Calculated properties

crystal; case; theory; remark; result
bare rutile-phase SnO₂ (110) substrate; "N atom (in C9H17HfN2; bonded to 2 C and Hf; N-C 1.41 to 1.44 Å, N-Hf 2.12 Å) of reacted HfCp(NMe2)3 (split into C9H17HfN2 (on O) and C2H6N (on Sn)), surface concentration Γ = 0.78 nm⁻²"; r²SCAN ΔSCF on r²SCAN+rVV10 geometries; "its lab check passed, but had no case like this; other products may be lower"; N 1s core-level binding energy (CLBE, from the surface's pre-adsorption vacuum level, aligned to one measured peak) 403.93 eV
bare m-ZrO₂(1̄11) surface; N atom (bonded to 3 Si, and to Zr of the surface) of intact adsorbed trisilylamine, surface concentration Γ = 0.75 nm⁻²; r²SCAN ΔSCF on r²SCAN+rVV10 geometries; "its lab check passed, but had no case like this; at best metastable, as a reacted form is lower"; N 1s core-level binding energy (CLBE, from the surface's pre-adsorption vacuum level, aligned to one measured peak) 402.39 eV
bare α-Al2O3(0001); "N atom (bonded to 2 C and Si, and to Al of the surface; one of 2 alike) of intact adsorbed SiH2(NMe2)2, coverage 0.73 per nm²"; r²SCAN ΔSCF on r²SCAN+rVV10 geometries; "its lab check passed, but had no case like this; partly dissociated, with a bond stretched by over 18%; a bond of the surface opens"; N 1s core-level binding energy (CLBE, from the surface's pre-adsorption vacuum level, aligned to one measured peak) 403.74 eV
pristine TiN(100); "surface N atom (bonded to 5 Ti, and to C of the adsorbate; level with the adsorbate-free surface's top heavy atom) beside intact adsorbed CF2, surface concentration Γ = 0.86 nm⁻²"; PBEsol ΔSCF on r²SCAN+rVV10 geometries; its lab check passed, but had no case like this; "EB(N 1s) (EF = 0, calibrated to one experimental line) 398.07 eV; EB(N 1s) − EB(substrate N 1s) 0.63 eV"
4H-SiC substrate with its polar faces covered by nitrided SiO₂; "N atom (bonded to 3 Si at 1.80 to 1.81 Å; 3.2 Å from the defect's centre; 1.0 Å into the 4H-SiC from the interface at the C face (000-1) of 4H-SiC) at interstitial H (charge -1; 0.2 Å into the amorphous SiO2 from the interface at the C face (000-1) of 4H-SiC) in a stack"; r²SCAN ΔSCF on HSE06 geometries; "atoms' shifts narrowly missed their lab check; one small model of the interface; atoms move off their sites"; N 1s CEBE (zero at EV of 4H-SiC, scale calibrated to one measured line) 396.19 eV
hydroxylated anatase TiO2(001), with 4.7 terminal OH per nm²; "N atom (in C4H13N2Si; bonded to 2 C and Si; accepting an H bond from O) of the adsorbed product of the step O-H* + SiH(NMe2)3 → O-SiH(NMe2)2* + HNMe2, coverage 0.78 per nm²"; r²SCAN ΔSCF on r²SCAN+rVV10 geometries; "its lab check passed, but had no case like this; the real surface's full reconstruction is left out; the product may have lower forms"; N 1s core-level binding energy (CLBE, from the surface's pre-adsorption vacuum level, aligned to one measured peak) 404.35 eV
silicon (100) surface (2×1) whose dimers each carry one hydrogen atom and one OH group, with all the groups on the same side of the row; "N atom (in a molecule with no bond to the surface; bonded to 3 C; accepting an H bond from O) of intact adsorbed NMe3, surface concentration Γ = 0.85 nm⁻²"; PBEsol ΔSCF on r²SCAN+rVV10 geometries; the surface is metastable, as it has a lower form; N 1s core-level binding energy (CLBE, from the surface's pre-adsorption vacuum level, aligned to one measured peak) 404.67 eV
Ti₃AlC(001)/amorphous HfO₂/Ti₃AlC(001); "added N atom (bonded to 3 Ti at 2.01 to 2.34 Å, 2 Al at 2.07 to 2.09 Å and 1 Hf at 2.34 Å; 0.3 Å outside the electrode's outer plane) at interstitial N (0.3 Å outside the electrode's outer plane) in a stack"; PBEsol ΔSCF on r²SCAN geometries; "atoms' shifts narrowly missed their lab check; one small model of the interface; the stack's own moments are left out; the oxide's binding energies are probably too high"; N 1s core-electron binding energy (CEBE) from the Fermi level, with one-line calibration to experiment 397.42 eV